bare molybdenum(110), reaction [C4H9S]* + Mo(PhEt)2 → [C4H9S]Mo(PhEt)* + PhEt (Mo(PhEt)2 = bis(ethylbenzene)molybdenum) at a full inhibitor layer of butanethiol (bound by BuSH → C4H9S* + ½ H2; 5.9 per nm²), less one molecule per cell,, lateral cell area 1.54 nm², under 10 Pa of gas / transition-state theory on rev-vdW-DF2//r²SCAN+rVV10 (remark: not checked against measurements; a structure isn't fully relaxed; from a constrained structure, not a true saddle; its electronic state is in doubt; the final products' energy is unknown; with estimated vibrations) / log10 of the net turnover frequency in s⁻¹ at 150 °C, neglecting competing reactions: -60.9 / log10 of the net turnover frequency in s⁻¹ at 250 °C, neglecting competing reactions: -49.7 / log10 of the net turnover frequency in s⁻¹ at 350 °C, neglecting competing reactions: -42.0
hydrogen interstitial (H_i) in a-In-Ga-Zn-O with In:Ga:Zn = 2:3:1, 174-atom model no. 8, EF = E_CBM, chemical potential from ½H2 / HSE06 (relaxed in HSE06) (remark: a learned potential made the glass; not checked against measurements) / formation energy E^f[X^q] of the lowest-energy site, q = +1: -0.95 eV / energy of formation at the most favourable site (charge -1, only the hydride included at -1): 0.52 eV / defect formation energy at the lowest-energy site (q = -1, OH beside two trapped electrons): -0.11 eV
gas-phase protolysis Si(CH3)3(N(CH3)2) + CH3OH → Si(CH3)3(OCH3) + HN(CH3)2 / ωB97X-D3(BJ) / length of the reacting Si–N bond in the first reactant: 1.74 Å / Si–N Mayer bond order in the first reactant (reacting bond): 1.07 / Si Hirshfeld charge (first reactant): 0.41 e / internuclear distance of the reacting H–O bond in the second reactant: 0.96 Å / Mayer bond index for the H-O bond that reacts in the second reactant: 0.98
Ti(CH3)2Cp2 adsorbed on Si-terminated C54-TiSi2(111) precovered with 8.8 Si per nm², slab cell with a surface area of 1.82 nm² / rev-vdW-DF2 (remark: a pose with a barely broken bond is lower; an adsorbed state may be short-lived; the search may have missed a lower arrangement of the layer) / d_max(Ti-C) within the adsorbate: 2.46 Å / longest C-C bond length in the adsorbate: 1.43 Å
fluorine interstitial in the subsurface region of Ru(0001), F areal density 1.7 nm⁻², energetically preferred site between 2.15 and 4.3 Å deep / rev-vdW-DF2 / maximum host-atom displacement Δr_max: 0.61 Å / strain energy in the host matrix: 3.18 eV
the reaction NH2NH* → NH2* + NH* on Mo/N-terminated β-Mo2N(001) / optB88-vdW//rev-vdW-DF2 (remark: not checked against measurements) / ΔE_rxn (species adsorbed separately): -1.86 eV
beta-Si3N4, vacancy–Mg defect pair (V_N–Mg_Si), charge 0, spin 1/2, on the N site with 3 Si at a mean 1.73 Å, about Cs symmetry, nucleus: Si with 3 N at 1.69 Å, with the most spin / r²SCAN on HSE06 geometries (remark: this charge is never the stable one) / net spin within the atom's Voronoi cell: 0.260 electrons
the reaction TiCl4(g) + 7/2 [AlH(CH3)2]2(g) → TiAl2(s) + 4 Al(CH3)2Cl(g) + AlH2(CH3)(g) + 5 CH4(g) / rev-vdW-DF2 (remark: this method missed its lab check, putting depositions too far uphill) / reaction energy without zero-point or thermal corrections: -1.48 eV / reaction free energy at 200 °C with each gas at 1 bar: -4.81 eV / reaction free energy at 300 °C with each gas at 1 bar: -5.53 eV / reaction free energy at 400 °C with each gas at 1 bar: -6.23 eV
gas-phase dissociative electron attachment e⁻ + tBuCOOH → tBu⁻ + HOCO, parent molecule: pivalic acid / B2GP-PLYP-D3(BJ)//ωB97X-D3(BJ) (remark: not checked against measurements) / 0 K thermochemical limit for the reaction: 3.90 eV
α-Al2O3 [R-3c, No. 167], P substituting for Al, spin magnetic moments of 1 and 0 μB in charge states +1 and 0, respectively / DFT-HSE06 (remark: one charge is never the lowest (negative U); such values missed their lab check) / Franck–Condon energy EFC in final charge state +1, from the ground-state geometry of initial charge state 0: 1.69 eV / Huang–Rhys factor S for relaxation in charge state +1 from the geometry of charge state 0: 23 / accepting-mode phonon energy ħΩ for charge state +1, along the +1/0 configuration coordinate: 66 meV / Franck–Condon energy EFC in final charge state 0, from the ground-state geometry of initial charge state +1: 1.85 eV / Huang–Rhys factor S for relaxation in charge state 0 from the geometry of charge state +1: 26 / accepting-mode phonon energy ħΩ for charge state 0, along the +1/0 configuration coordinate: 67 meV
Pca2₁ HfO2 with 6.25% Al on cation sites, compensated by vacancies on 1.56% of O sites, film orientation (111), biaxial strain +1%, one Hf30Al2O63 SQS, switching path: uniform, via Pbcm, oxygen through the cation planes / DFT (LDA) (remark: not checked against measurements) / transition-state energy for polarization switching, relative to the initial polar state: 161.9 meV per formula unit / E_reversed − E_initial (dopants fixed in place): 17.4 meV per formula unit / switched charge density along c divided by two (Ps): 72.0 μC cm⁻²
α-quartz SiO2 [P3_221, No. 154], Sb substituting for Si, total spin moment of 1 μB in the 0 charge state and 0 μB in the -1 charge state, with a metastable structure in the 0 charge state / DFT-HSE06 (remark: such barriers missed their lab check, and real ones can be far lower) / classical activation energy for electron capture at charge 0, from the CC diagram: 0.95 eV / activation barrier for capture of an electron at charge 0, Marcus model: 0.84 eV / classical barrier to hole trapping by the defect in charge state -1, from configuration-coordinate curves: 2.16 eV / Marcus-theory energy barrier to hole capture, initial charge -1: 1.18 eV
sinoite (Si2N2O), Al substituting for Si, q = +1, S = 1, approximate C1 symmetry / DD-PBE0 on HSE06 geometries / sum of Al atomic spin populations: -0.01 electrons / sum of N atomic spin populations: 1.89 electrons / sum of O atomic spin populations: 0.13 electrons / sum of Si atomic spin populations: -0.01 electrons
Pca2₁ HfO2 with 6.25% La on cation sites, compensated by vacancies on 1.56% of O sites, single-domain (001) epitaxial film at -3% in-plane biaxial strain, single Hf30La2O63 SQS, 1 ∥ long axis, 3 ∥ polarization defined relative to the fluorite phase / DFT-PBEsol (remark: not checked against measurements) / e31: -0.71 C/m² / e32: -1.50 C/m² / e15: 0.05 C/m² / e24: 0.77 C/m²
cubic rocksalt (B1) Ga0.75Sc0.25N with 2.08% gadolinium substitution on the cation sublattice, unstressed, disorder represented by a single Ga35Sc12GdN48 quasirandom cell / DFT-PBEsol (remark: the same calculation in r2SCAN+rVV10 missed its lab check) / relative energy with respect to the wurtzite phase: 436.5 meV per formula unit
aqueous [Sn(OH)2(H2O)4]²⁺ ion, S = 0 state in an octahedral environment / B3LYP-D4/C-PCM with no outer waters / highest harmonic vibrational frequency: 3772 cm⁻¹